DFT results

## Co4Sc5Si (space group P4/mmm)
HSE results
elastic modulus C33: 172.1 GPa
elastic modulus C44: 78.04 GPa
maximum atom-resolved spin moment: 1.648 μ_B
Poisson's ratio (Voigt–Reuss–Hill average): 0.187
longitudinal wave velocity of the polycrystalline aggregate: 6.057 km s⁻¹
transverse acoustic velocity vT in polycrystalline form: 3.759 km s⁻¹

## AlGa2B2P5 (space group R3m), R3m order with 43% unlike pairs
PET-OMAD-S (machine-learned potential) results
average volume per atom: 16.6 Å³/atom